First-principles data

When Ta substituting for Sc at the Σ3 (112)[1-10] symmetric tilt grain boundary in L12 Al3Sc (substituting for Sc 0.9 Å from the boundary plane, one solute atom per 1.64 nm²) is calculated with DFT (r2SCAN) (remark: not checked against measurements), the segregation energy from substitutional solution in the Al3Sc bulk (negative when the solute is bound) is -0.19 eV.